SrGeF6 (space group Fm-3m) | rev-vdW-DF2 (remark: doubtful) | mh* (harmonic average over directions): 6.494 m_0